r2SCAN run on HfNiSi2 [Pmn2_1], +0.75% isotropic strain within the (001) plane finished: calculated bandgap = 0.00 eV
mBJ run on Pb5SSe4 [Immm], +3.6% uniaxial strain along [001], other dimensions held finished: calculated bandgap = 0.96 eV
PW91 run on wurtzite aluminium antimonide finished: calculated bandgap = 1.01 eV [measured: AlSb (cubic, F-43m): band gap 1.62 eV (298 K)]
r²SCAN+D3(BJ) run on SnSiO4 [Cmmm], -0.8% isotropic strain within the (100) plane finished: calculated bandgap = 2.64 eV